S substituting for Cu at the coincidence interface of Al-terminated θ-CuAl2(001) with O-terminated α-quartz SiO2(0001), substituting for Cu 1.2 Å from the interface plane, one solute atom per 1.08 nm², matched at 3:5 surface cells, rotated by 15°, SiO2 strained by 3.5% and -0.4%; r²SCAN (remark: not checked against measurements; an idealized interface, with no sites tried inside the SiO2; the partner has distorted; the solute relaxes over 1 Å off that site); segregation energy from its most stable form, off the lattice sites beside an empty Cu site, in bulk CuAl2 (negative if bound): -2.01 eV